Simulation summary

[r²SCAN] PtSi (Pnma), free-standing 0.45 nm diameter [100] nanowire, 6 atoms per repeat, as Pt3Si3: broken-bond fraction of the ideal bulk-truncated structure (bulk bonds ≤ 2.9 Å) = 50 %, share of atoms with fewer nearest neighbours than in the bulk (ideal cut) = 100 %
[ωB97M-V//ωB97X-D3(BJ)] gas-phase abstraction Ru(PhEt)(chd) + H → Ru(cyclo[C(CH2CH2)CHCHCHCHCH])(chd) + H2, PhEt: ethylbenzene, chd: 1,3-cyclohexadiene (remark: this method missed its lab check on activation energies): enthalpic barrier at 298 K from infinitely separated reactants along the doublet reaction path = 39.5 kJ mol⁻¹
[r²SCAN+rVV10] acetylacetone (enol) adsorbed on GaN(0001), with OH on three in four of the top Ga atoms and H2O on the rest, coverage 0.95 per nm², intact (remark: the slab has an unscreened polarization field; the surface is metastable, as it has a lower form): E_def,surf = 0.06 eV, deformation energy of the adsorbate = 0.01 eV, adsorbate-surface interaction energy relative to the deformed fragments = -0.78 eV, nonlocal dispersion component of E_ads = -0.36 eV
[r²SCAN+rVV10] 6-layer stack of BN in Ab Bc Ab Bc Ab Bc stacking, sites lettered from the bottom, anions in capitals (remark: not checked against measurements): valence-band maximum (VBM) at K vs. vacuum above the slab = -5.976 eV, fraction of the VBM state localized on layer 1 from the bottom = 97 %, fraction of the VBM state localized on layer 2 from the bottom = 0.00 %, fraction of the VBM state localized on layer 3 from the bottom = 2 %, fraction of the VBM state localized on layer 4 from the bottom = 0.00 %, fraction of the VBM state localized on layer 5 from the bottom = 0.00 %
[r²SCAN+rVV10] amorphous phase of AlN, one Kr atom, at one cell's lowest site, centred 2.5 Å from the nearest atom of the undisturbed glass, closest contact Kr to Al 2.61 Å (remark: not checked against measurements; a learned potential made the glass): binding energy of the dissolved species in the host (free gas as zero, negative if bound) = 2.50 eV, change in zero-point energy on dissolution = 0.03 eV
[CCSD(T)//ωB97X-D3(BJ)] gas-phase dissociative ionization e⁻ + In(OMe)3 → In(OMe)2 + OCH3⁺ (rearranged) + 2 e⁻ (remark: not checked against measurements): E_th (thermochemical, 0 K) = 10.11 eV
[RPBE on rescaled rev-vdW-DF2 geometries] Ge substituting for one Si atom at a depth of 5.0 Å in Ni/Si-terminated NiSi(010), axes b < a < c (remark: the same calculation in rev-vdW-DF2 missed its lab check on pure metals): E_sub (Ge replacing Si, solid Ge and Si as references) = 0.52 eV
[transition-state theory on optB88-vdW//r²SCAN+rVV10] bare Ru(0001), reaction [C4H9N]H* + Hf(NMe2)4 → [C4H9N]Hf(NMe2)3* + HNMe2 (Hf(NMe2)4 = tetrakis(dimethylamido)hafnium) at a full inhibitor layer of butylamine (bound by BuNH2 → C4H10N* + ½ H2; 2.5 per nm²), 1.57 nm² cell, gas at 10 Pa (remark: not checked against measurements; an unconfirmed saddle; with estimated vibrations): Arrhenius activation energy of the reaction from the adsorbed state at 250 °C = 0.94 eV, base-10 logarithm of the unimolecular rate constant from the adsorbed state in s⁻¹ at 250 °C = -0.4, log10(k_−1/s⁻¹) for the reverse step at 250 °C = 9.9, base-10 logarithm of the reactive sticking coefficient, 250 °C = -8.8
[B2GP-PLYP-D3(BJ)//ωB97X-D3(BJ)] gaseous RhCp(NH3), name: ammine(cyclopentadienyl)rhodium (remark: the singlet is spin-contaminated, so the true gap is probably about twice this): electronic energy of the singlet state with respect to the triplet state = 0.26 eV
[r²SCAN] polar orthorhombic (Pca21) Hf0.5Zr0.5O2 with Ca on 3.12% of the cation sites and compensating vacancies on 1.56% of the O sites, (111) film at -3% biaxial strain, one quasi-random Zr16Hf15CaO63 cell, single domain, axis 1 the long one and 3 along the polarization as counted from fluorite (remark: not checked against measurements): effective thin-film piezoelectric coefficient d33,f (substrate-clamped, along the surface normal) = -6.04 pm/V
[HSE06-D3(BJ)//r²SCAN+rVV10] amorphous TiO2 with 4.1×10¹⁴ OH/cm², HfCl4 adsorbed on a full inhibitor layer of ethanol (bound by EtOH + OH* → C2H5O* + H2O; 4.1 per nm²), less one molecule per cell,, 1.46 nm² cell (remark: not checked against measurements; includes a rearrangement of the surface; one patch of a glass that a learned potential made): molecular ΔE_ads (negative for binding) = -2.14 eV
[transition-state theory on optB88-vdW//r²SCAN+rVV10] dried amorphous SiO2 with 1.4 × 10¹⁴ free OH/cm² and strained, exposed surface Si, reaction O-H* + GeH4 → O-GeH3* + H2, 1.45 nm² cell, gas at 10 Pa (remark: r2SCAN+rVV10 missed its lab check on sticking probabilities; one patch of a glass that a learned potential made; the slab has a lower form; with estimated vibrations): base-10 logarithm of the unimolecular rate constant from the adsorbed state in s⁻¹ at 250 °C = -6.1